Simulation summary

rhombohedral C$_6$H$_{18}$Cr$_2$N$_{12}$ in R$\bar{3}$, at 1 gigapascals by r2SCAN+rVV10 -> lattice constant a 10.90 Å, lattice constant c 10.57 Å, density 1.661 g/cm³, mean distance to the nearest neighbour 1.120 Å, shortest distance from Cr to its first shell of neighbours 2.036 Å, longest distance from Cr to its first shell of neighbours 2.079 Å